Compound & Space group & System & Theory & ρ₀λ product along a (constant mean free path approximation) [×10⁻¹⁶ Ω m²] & ρλ along the c axis at constant λ [×10⁻¹⁶ Ω m²] & Product of bulk resistivity and electron mean free path ρ0λ (constant λ, conductivity averaged over directions) [×10⁻¹⁶ Ω m²] \\
\hline
hexagonal Lu5Ir3 & #193 & r2SCAN lattice parameters and atomic positions & r2SCAN with spin–orbit coupling & 37.6 & 31.4 & 35.3 \\